| formula | system | theory | remark | result |
|---|---|---|---|---|
| interstitial H in amorphous In-Ga oxide (In:Ga = 1:5) | 180-atom sample no. 1 | r2SCAN + transition-state theory | a learned potential made the glass; the activation energy is too high, to judge by measurements | activation energy of diffusion for the defect in the +1 charge state, 100–400 °C 1.40 eV; log10 of the Arrhenius prefactor of the diffusivity in cm²/s for charge +1 between 100 and 400 °C -1.4 |
| interstitial H in amorphous Ga-Zn oxide (Ga:Zn = 2:1) | 168-atom sample no. 1 | r2SCAN + transition-state theory | a learned potential made the glass; the activation energy is too high, to judge by measurements | activation energy of diffusion for the defect in the +1 charge state, 100–400 °C 1.13 eV; log10 of the Arrhenius prefactor of the diffusivity in cm²/s for charge +1 between 100 and 400 °C -1.1 |
| hydrogen interstitial in low-density a-InGaZnO$_4$ with a density of 4.75 g cm⁻³ | 168-atom model no. 3 | r2SCAN + transition-state theory | a learned potential made the glass; the activation energy is too high, to judge by measurements | activation energy of diffusion for the defect in the +1 charge state, 100–400 °C 1.53 eV; log10 of the Arrhenius prefactor of the diffusivity in cm²/s for charge +1 between 100 and 400 °C -1.4 |
| interstitial H in amorphous In-Ga-Zn oxide (In:Ga:Zn = 3:1:2) | mean over samples | r2SCAN + transition-state theory | a learned potential made the glass; the activation energy is too high, to judge by measurements | activation energy of diffusion for the defect in the +1 charge state, 100–400 °C 1.21 eV |
| interstitial H in amorphous In-Ga-Zn oxide (In:Ga:Zn = 1:4:1) | 174-atom sample no. 7 | r2SCAN + transition-state theory | a learned potential made the glass; the activation energy is too high, to judge by measurements | activation energy of diffusion for the defect in the +1 charge state, 100–400 °C 1.21 eV; log10 of the Arrhenius prefactor of the diffusivity in cm²/s for charge +1 between 100 and 400 °C -2.0 |
| oxygen vacancy (V_O) in a-Ga$_2$O$_3$ | 180-atom model no. 6 | HSE06 + transition-state theory with r2SCAN prefactors | a learned potential made the glass; not checked against measurements; corrected for the glass's own relaxation | activation energy of diffusion for the defect in the +2 charge state, 100–400 °C 1.67 eV; log10 of the Arrhenius prefactor of the diffusivity in cm²/s for charge +2 between 100 and 400 °C -1.7 |
| an O vacancy in amorphous Ga-Zn oxide (Ga:Zn = 1:1) | 162-atom sample no. 8 | r2SCAN + transition-state theory | a learned potential made the glass; not checked against measurements | activation energy of diffusion for the defect in the +2 charge state, 100–400 °C 2.23 eV; log10 of the Arrhenius prefactor of the diffusivity in cm²/s for charge +2 between 100 and 400 °C 0.4 |
| an O vacancy in amorphous In-Ga-Zn oxide (In:Ga:Zn = 10:1:1) | 177-atom sample no. 7 | HSE06 + transition-state theory with r2SCAN prefactors | a learned potential made the glass; not checked against measurements; the highest saddle's energy is only estimated; corrected for the glass's own relaxation | activation energy of diffusion for the defect in the +2 charge state, 100–400 °C 1.11 eV; log10 of the Arrhenius prefactor of the diffusivity in cm²/s for charge +2 between 100 and 400 °C -2.5 |
| an O vacancy in amorphous In-Zn oxide (In:Zn = 2:1) | 168-atom sample no. 2 | HSE06 + transition-state theory with r2SCAN prefactors | a learned potential made the glass; not checked against measurements | activation energy of diffusion for the defect in the +2 charge state, 100–400 °C 1.02 eV; log10 of the Arrhenius prefactor of the diffusivity in cm²/s for charge +2 between 100 and 400 °C -1.3 |
| a-In-Ga-Zn-O (In:Ga:Zn = 2:1:2) containing an H_i defect | 161-atom model no. 1 | HSE06 + transition-state theory with r2SCAN prefactors | a learned potential made the glass; the activation energy is too high, to judge by measurements | activation energy of diffusion for the defect in the +1 charge state, 100–400 °C 1.13 eV; log10 of the Arrhenius prefactor of the diffusivity in cm²/s for charge +1 between 100 and 400 °C -0.8 |
| a-In-Ga-Zn-O (In:Ga:Zn = 2:1:1) containing an H_i defect | 171-atom model no. 7 | HSE06 + transition-state theory with r2SCAN prefactors | a learned potential made the glass; the activation energy is too high, to judge by measurements | activation energy of diffusion for the defect in the +1 charge state, 100–400 °C 1.17 eV; log10 of the Arrhenius prefactor of the diffusivity in cm²/s for charge +1 between 100 and 400 °C -0.9 |
| oxygen vacancy in amorphous In–Zn–O (In:Zn = 5:1) | mean of the samples | DD-PBE0 + transition-state theory with r2SCAN prefactors | a learned potential made the glass; not checked against measurements | activation energy of diffusion for the defect in the +2 charge state, 100–400 °C 1.15 eV |
| oxygen vacancy in amorphous In–Ga–Zn–O (In:Ga:Zn = 1:1:2) | 162-atom model no. 5 | HSE06 + transition-state theory with r2SCAN prefactors | a learned potential made the glass; not checked against measurements | activation energy of diffusion for the defect in the +2 charge state, 100–400 °C 1.24 eV; log10 of the Arrhenius prefactor of the diffusivity in cm²/s for charge +2 between 100 and 400 °C -1.7 |
| oxygen vacancy in amorphous Ga–Zn–O (Ga:Zn = 5:1) | 174-atom model no. 2 | HSE06 (relaxed in HSE06) + transition-state theory with r2SCAN prefactors | a learned potential made the glass; not checked against measurements | activation energy of diffusion for the defect in the +2 charge state, 100–400 °C 1.63 eV; log10 of the Arrhenius prefactor of the diffusivity in cm²/s for charge +2 between 100 and 400 °C -1.3 |
| a-In-Ga-Zn-O (In:Ga:Zn = 1:3:2) containing an H_i defect | 168-atom model no. 4 | HSE06 + transition-state theory with r2SCAN prefactors | a learned potential made the glass; the activation energy is too high, to judge by measurements | activation energy of diffusion for the defect in the +1 charge state, 100–400 °C 1.25 eV; log10 of the Arrhenius prefactor of the diffusivity in cm²/s for charge +1 between 100 and 400 °C -1.4 |
| oxygen vacancy in amorphous Ga–Zn–O (Ga:Zn = 1:5) | 150-atom model no. 7 | HSE06 (relaxed in HSE06) + transition-state theory with r2SCAN prefactors | a learned potential made the glass; not checked against measurements; corrected for the glass's own relaxation | activation energy of diffusion for the defect in the +2 charge state, 100–400 °C 1.46 eV; log10 of the Arrhenius prefactor of the diffusivity in cm²/s for charge +2 between 100 and 400 °C -1.6 |